First-principles data

the calcium lead telluride CaPbTe2 (space group P4/mmm) was studied in r²SCAN+rVV10, where its incompressibility equals 44 GPa.
Within DFT-r2SCAN, the lanthanum iridium boride LaIr2B2 (space group Fddd) is found to have an incompressibility of 197 GPa.
Within r²SCAN+rVV10, the calcium nickel germanide CaNi2Ge2 (space group I4/mmm) is found to have an incompressibility of 101 GPa.
Within DFT-r2SCAN, the nickel platinum germanide Ni15PtGe4 (space group P4/mmm) is found to have an incompressibility of 211 GPa.
Within r²SCAN+rVV10, intermetallic LiRhAl3 (space group Cmcm) is found to have an incompressibility of 125 GPa.
Within DFT-r2SCAN, Hf5Sb3N (space group P63/mcm) is found to have an incompressibility of 139 GPa.
the calcium lanthanum silicide CaLaSi4 (space group I-4m2) was studied in DFT-r2SCAN, where its incompressibility equals 73 GPa.
Within DFT-r2SCAN, cubic perovskite BaRuO3 (space group Pm-3m) is found to have an incompressibility of 176 GPa.
Ca4Ge4O11 (space group P1) was studied in r²SCAN+rVV10, where its incompressibility equals 120 GPa.
the zirconium nitride Zr4N (space group P2/m) was studied in DFT-r2SCAN, where its incompressibility equals 124 GPa.
Within DFT-r2SCAN, intermetallic Ag2ZnGa (space group Imm2) is found to have an incompressibility of 96 GPa.
Y3Sb5O12 (space group I-43m) was studied in DFT-r2SCAN, where its incompressibility equals 72 GPa.